Calculated properties

At the r²SCAN level, monoclinic Ba₂Cu₂Cd₂S₅ (space group C2/m) shows a hole effective mass (harmonic mean over directions) of 0.728 m₀.
According to mBEEF, monoclinic Mg₂Ge₂SbAs₃ (space group C2) has a hole effective mass (harmonic mean over directions) of 0.182 m₀.
At the HSE06 level, hexagonal Ca₂Pb₃As₃O₁₂Br (space group P6₃/m) shows a hole effective mass (harmonic mean over directions) of 1.890 m₀ and a highest Gamma-point phonon wavenumber of the calculated cell of 902.9 cm-1.
According to TASK, BiSO3F (space group P21/m) has a hole effective mass (harmonic mean over directions) of 1.124 m₀.
According to MS0, rhombohedral ZnInAsTe (space group R3m) has a hole effective mass (harmonic mean over directions) of 0.340 m₀.
At the rVV10 level, monoclinic HfPt₂S₂Se₄ (space group C2/m) shows a hole effective mass (harmonic mean over directions) of 0.605 m₀, a modulus of rigidity (Hill average) of 21.08 GPa, a Hill-averaged Young's modulus of 53.88 GPa and a ν_VRH of 0.278.
According to GLLB-SC, monoclinic CoCl₃ (space group C2/m) (remark: doubtful) has a hole effective mass (harmonic mean over directions) of 3.334 m₀.
At the r²SCAN level, orthorhombic FrNaS (space group Cmcm) (remark: doubtful) shows a hole effective mass (harmonic mean over directions) of 1.240 m₀.
At the r²SCAN level, monoclinic Ca₄Cu₂S₃O₃ (space group C2) (remark: doubtful: the gap is so narrow that the bands may be inverted) shows a hole effective mass (harmonic mean over directions) of 0.368 m₀.
According to r²SCAN, orthorhombic TaNb₃O₈F₄ (space group Pmm2) (remark: doubtful) has a hole effective mass (harmonic mean over directions) of 1.417 m₀.
At the rev-vdW-DF2 level, Ge2Sb2S2Te3 (space group Cm) shows a hole effective mass (harmonic mean over directions) of 0.403 m₀.
At the HSE06 level, orthorhombic BaSn₂O₃ (space group Cmcm) shows a hole effective mass (harmonic mean over directions) of 0.341 m₀.
According to HSE06, orthorhombic ZnCd₂Te₃ (space group Cmc2₁) has a hole effective mass (harmonic mean over directions) of 0.275 m₀.
According to LMBJ, Zn3SnSi2O9 (space group C2) (remark: doubtful) has a hole effective mass (harmonic mean over directions) of 2.362 m₀.
According to r²SCAN, monoclinic Ga₂Al₂PSbAs₂ (space group Pm) (remark: doubtful) has a hole effective mass (harmonic mean over directions) of 0.329 m₀.
According to rev-vdW-DF2, rhombohedral ZrSHCl (space group R3m) has a hole effective mass (harmonic mean over directions) of 0.873 m₀.
According to GLLB-SC, monoclinic Ca₃MgC₆ (space group Pm) has a hole effective mass (harmonic mean over directions) of 1.405 m₀.
At the r²SCAN level, trigonal Ag₂TeI₆ (space group P-31m) (remark: doubtful) shows a hole effective mass (harmonic mean over directions) of 0.992 m₀.
According to v2-sregTM, monoclinic CuI₂Br (space group P2₁/m) has a hole effective mass (harmonic mean over directions) of 1.365 m₀.
According to GAM, hexagonal Na₃LiB₄C₄ (space group P-6m2) (remark: doubtful: the gap is so narrow that the bands may be inverted) has a hole effective mass (harmonic mean over directions) of 0.380 m₀.
According to PBEsol, orthorhombic Li₂SrAsH (space group Cmcm) has a hole effective mass (harmonic mean over directions) of 0.362 m₀, a modulus of rigidity (Hill average) of 30.59 GPa, a Hill-averaged Young's modulus of 72.95 GPa, a ν_VRH of 0.192 and a longitudinal acoustic velocity (polycrystalline average) of 4.774 km s⁻¹.
According to optB86b-vdW, rhombohedral SrCaNF (space group R3m) (remark: doubtful) has a hole effective mass (harmonic mean over directions) of 3.015 m₀.
According to WC, Hf2CN4 (space group P-3m1) has a hole effective mass (harmonic mean over directions) of 1.226 m₀.
According to PBEsol, orthorhombic NaLi₇O₈ (space group Imm2) has a hole effective mass (harmonic mean over directions) of 3.326 m₀ and a formation energy referenced to the P42/mnm phases of LiO and NaO of 14.86 meV/atom.